DFT results

## rocksalt aluminium phosphide
DFT (r2SCAN) results
polycrystalline longitudinal sound velocity: 7.842 km/s
transverse elastic wave velocity in the polycrystal: 4.306 km/s
Debye temperature (elastic): 566.8 K
experiment: AlP (F-43m): Debye temperature = 687 K (300 K)

## mercury(II) bromide, atomically thin sheet
TPSS results
theoretical E<sub>g</sub>^dir: 2.263 eV